DFT results

| Crystal | System | Functional | Remark | Result |
|---|---|---|---|---|
| atomic O adsorbed on bare NiSi(010), in the setting Pnma, whose b is the shortest axis | adsorbate density 0.89 nm^-2 | rev-vdW-DF2 | may include a relaxation of the slab itself; the thin slab distorts; the surface is metastable, as it has a lower form; a bond of the surface opens | shortest bond from adsorbate O to surface Si 1.72 Å |
| O3 adsorbed on dried amorphous SiO2, with strained, exposed Si and 1.4 free OH per nm² | coverage 0.69 per nm², intact | r²SCAN+rVV10 | one small patch, and a learned potential made the glass; the surface is metastable, as it has a lower form | shortest bond from adsorbate O to surface Si 1.75 Å; largest change in O-O bond length on adsorption 0.200 Å |
| iPrOH adsorbed on bare CoSi2(111), ending in a Si-Co-Si trilayer | coverage 0.91 per nm², intact | vdW-DF2 | - | shortest bond from adsorbate O to surface Si 2.04 Å |